DFT results

[r2SCAN+rVV10] C₃H₅NO₂SZn [#19]: distance to the next valence band = 0.04 eV
[DFT (r2SCAN)] Tl₂BaRuF₈ [#10]: electron density of states mass = 14 m_e, effective density of conduction states at 300 K = 1.3e+21 per cm³, distance to the next conduction band of its spin = 0.00 eV, hole mass = 12 m_e, hole density of states mass = 13 m_e, effective density of valence states at 300 K = 1.2e+21 per cm³